DFT results

- SiHI<sub>3</sub>* → SiHI<sub>2</sub>* + I* on Co/Si-terminated CoSi<sub>2</sub>(110): r²SCAN+rVV10//rev-vdW-DF2 (remark: the same calculation in rev-vdW-DF2 missed its lab check; an earlier saddle may be higher; it probably has a faster way to split; no saddle, and the path may rise further) forward barrier on the proposed reaction coordinate, measured from the adsorbed reactant 0.22 eV, barrier along the proposed path, relative to the gas-phase reactant -0.99 eV
- reaction Al(C2H5)3* → Al(C2H5)2* + C2H5* on Al-terminated γ-TiAl(110) precovered with 17.5 Al per nm², 1.37 nm² cell: optB88-vdW//rev-vdW-DF2 (remark: the same calculation in rev-vdW-DF2 missed its lab check on clean surfaces' barriers; no saddle was found on the path) forward barrier on the proposed reaction coordinate, measured from the adsorbed reactant 0.08 eV, barrier along the proposed path, relative to the gas-phase reactant -1.09 eV, E<sub>max</sub>(covered) − E<sub>max</sub>(clean) along the proposed path, each referenced to the gas 0.02 eV
- the reaction Ru(PhEt)(chd)* → Ru(PhEt)* + chd* on Ru(10-15) precovered with 11.8 H per nm², 1.69 nm² cell, PhEt: ethylbenzene, chd: 1,3-cyclohexadiene: r²SCAN+rVV10//rev-vdW-DF2 (remark: the same calculation in rev-vdW-DF2 missed its lab check on clean surfaces' barriers; an adsorbate's ring lies on the surface, and has nearly left its metal; the barrier may be far too high, as the top wasn't joined to the reactant; no saddle, as the path falls straight to the products) forward barrier on the proposed reaction coordinate, measured from the adsorbed reactant 0.90 eV
- Mo(PF<sub>3</sub>)<sub>3</sub>* dissociating to Mo(PF<sub>3</sub>)<sub>2</sub>* + PF<sub>3</sub>* on Mo/Si-terminated tetragonal MoSi<sub>2</sub> (110): optB88-vdW//rev-vdW-DF2 (remark: the same calculation in rev-vdW-DF2 missed its lab check; a ligand is bound by another atom than usual; no saddle, and the path may rise further) forward barrier on the proposed reaction coordinate, measured from the adsorbed reactant 0.13 eV
- the reaction Al(CH3)2Cl* → Al(CH3)2* + Cl* on Al/Co-terminated CoAl(110) precovered with 3.3 CH2CHCH2 per nm², 0.91 nm² cell: rev-vdW-DF2 (remark: this method missed its lab check on clean surfaces' barriers; the barrier may be too high, as the path starts above the reactants' lowest state; the layer rearranges into a higher form than its reference, and a lower one may exist; no saddle, and the path may rise further) forward barrier on the proposed reaction coordinate, measured from the adsorbed reactant 0.49 eV, barrier along the proposed path, relative to the gas-phase reactant -0.98 eV
- Al(CH<sub>3</sub>)F<sub>2</sub>* → AlF<sub>2</sub>* + CH<sub>3</sub>* on Mo(110): rev-vdW-DF2 (remark: this method missed its lab check; no saddle, as the path falls straight to the products) forward barrier on the proposed reaction coordinate, measured from the adsorbed reactant 0.18 eV
- reaction Ni(acac)* → Ni* + acac* on Ni/Si-terminated NiSi(010) (axes b < a < c), acac: acetylacetonate: RPBE//rev-vdW-DF2 (remark: the surface itself rearranges; no saddle was found on the path) forward barrier on the proposed reaction coordinate, measured from the adsorbed reactant 0.57 eV
- reaction Ti(CH3NCH2)* → Ti* + CH3NCH2* on Si/Ti-terminated C54-TiSi2(131) (axes a < b < c): RPBE//rev-vdW-DF2 (remark: no saddle was found on the path) forward barrier on the proposed reaction coordinate, measured from the adsorbed reactant 0.78 eV
- Hf(HF)NF* formation from Hf(NH)F2* on Hf/N-terminated HfN(100): optB88-vdW//rev-vdW-DF2 (remark: the same calculation in rev-vdW-DF2 missed its lab check; probably too high; no saddle, and the path may rise further) forward barrier on the proposed reaction coordinate, measured from the adsorbed reactant 2.69 eV
- Ta(CH<sub>3</sub>)<sub>3</sub>Cl<sub>2</sub>* → Ta(CH<sub>3</sub>)<sub>3</sub>Cl* + Cl* elementary reaction on Si-terminated TaSi<sub>2</sub> ((10-12) facet) with an Cl precoverage of 7.9 per nm², 1.53 nm² cell: r²SCAN+rVV10//rev-vdW-DF2 (remark: the same calculation in rev-vdW-DF2 missed its lab check on clean surfaces' barriers; the surface itself rearranges; the layer rearranges into a lower form than its reference; the layer has a lower arrangement that the search missed; counts from the reactant's rearranged layer; the top may be too high, as its layer is in a higher form than the reactant's; may include a further rebuilding of the surface; no saddle was found on the path) forward barrier on the proposed reaction coordinate, measured from the adsorbed reactant 1.29 eV
- reaction Rh(CH2CHCHCH2)(Cp)* → Rh(Cp)* + CH2CHCHCH2* on Rh(111) precovered with 12.7 H per nm², 1.57 nm² cell: rev-vdW-DF2 (remark: this method missed its lab check on clean surfaces' barriers; an adsorbate's ring lies on the surface, and has nearly left its metal; an adsorbed state may be short-lived; no saddle was found on the path) forward barrier on the proposed reaction coordinate, measured from the adsorbed reactant 1.64 eV
- Al(C<sub>2</sub>H<sub>5</sub>)<sub>2</sub>I(ads) → Al(C<sub>2</sub>H<sub>5</sub>)I(ads) + C<sub>2</sub>H<sub>5</sub>(ads) on Al/Cu-terminated θ CuAl<sub>2</sub>(101): r²SCAN+rVV10//rev-vdW-DF2 (remark: the same calculation in rev-vdW-DF2 missed its lab check; a bond is so stretched that an adsorbate may be little more than its pieces; the barrier may be far too high, as the path may not begin at the reactant's lowest pose; no saddle was found on the path) forward barrier on the proposed reaction coordinate, measured from the adsorbed reactant 0.57 eV
- CH<sub>2</sub>CH* → C<sub>2</sub>H<sub>2</sub>* + H* on Si/Ti-terminated Ti<sub>5</sub>Si<sub>3</sub>(0001): r²SCAN+rVV10//rev-vdW-DF2 (remark: the same calculation in rev-vdW-DF2 missed its lab check; run without spin, with rev-vdW-DF2's change with spin added; the program warned about an electronic state; no saddle, as the path falls straight to the products; the top lies below the separated reactants or products) forward barrier on the proposed reaction coordinate, measured from the adsorbed reactant -0.03 eV